| compound | symmetry | case | theory | remark | result |
|---|---|---|---|---|---|
| Cr2Si2Te5S | - | sheet | GGA-PBE | doubtful | ionization potential 5.18 eV |
| wurtzite InN | P63mc | (11-20) surface, 7.2 Å film | GGA-PBE | - | mean distance to the nearest neighbour 2.121 Å; distance between the film's outermost nuclei 5.456 Å; shortest distance between two atoms 2.084 Å |
| Remeika phase Ca<sub>3</sub>Rh<sub>4</sub>Sn<sub>13</sub> | - | substitutional Al on the Sn site (Al<sub>Sn</sub>) (12-fold site), substitution level 1/26 | PET-OMAD-S (machine-learned potential) | - | substitution energy 0.32 eV |
| InAlO<sub>3</sub>(10-10) surface | P6<sub>3</sub>/mmc | 11.3 Å thin film | HSE06 | - | calculated smallest direct gap 2.932 eV |
| Y<sub>2</sub>Al<sub>3</sub>As<sub>2</sub> | - | (001) thin film, ~14 Å thick, indexed on the ordered crystal's axes, outermost As replaced by Bi | GGA-PBEsol | - | density of states within about 0.2 eV of the Fermi level 0.350 states/eV per atom |
| Zn<sub>3</sub>Se<sub>2</sub>S | Imm2 | - | GGA-PBE | - | energy of mixing from ZnSe and ZnS in the F-43m structure 6.185 meV/atom |
| 2H-gallium monosulfide | - | two-dimensional crystal, layer count 2 | HSE06 | - | electron affinity 3.65 eV |
| AlCu(010) surface | P2<sub>1</sub>/m | 4.1 Å thin film | GGA-PBEsol | - | work function 4.31 eV |
| Ni<sub>2</sub>InSb | Pmn2<sub>1</sub> | - | GGA-PBEsol | - | energy of formation -0.20 eV per atom |
| Si<sub>5</sub>C<sub>2</sub>Ge<sub>3</sub> | Cm | neutral Ge vacancy (V<sub>Ge</sub>) (site 2 of 3), 30-site supercell | optB88-vdW | - | density of states within about 0.4 eV of the Fermi level 0.163 states/eV per atom |
| InAu<sub>2</sub>Bi | P-6m2 | - | r²SCAN | - | lattice constant a 4.440 Å; lattice constant c 5.650 Å |
| Ge<sub>3</sub>Si<sub>3</sub>N<sub>8</sub> | P-6 | neutral Si vacancy (V<sub>Si</sub>), 28-site supercell | GGA-PBEsol | doubtful: the moment doesn't fit the electron count, so bands are partly filled on this k-mesh | net spin moment of the cell 3.404 μB; largest spin moment on one atom 0.657 μB |
| Ga<sub>2</sub>AlAs<sub>3</sub>(11-20) surface | P3m1 | 8.1 Å thin film | GGA-PBE | - | surface energy 0.60 J/m² |
| CdGeSe<sub>2</sub> | R3m | - | rev-vdW-DF2 | - | energy of formation -0.19 eV per atom |
| Hf<sub>2</sub>ZrSSe<sub>5</sub> | Cm | two-dimensional crystal, 1L nanosheet | r2SCAN+D3(BJ) | - | mean distance to the nearest neighbour 2.622 Å; height between the outermost atoms 3.168 Å; lattice constant a 3.748 Å; lattice constant b 19.45 Å |
| Sn<sub>4</sub>TeS<sub>3</sub>Se<sub>4</sub> | P3m1 | two-dimensional crystal, 1L nanosheet | optB86b-vdW | - | electron affinity 5.40 eV |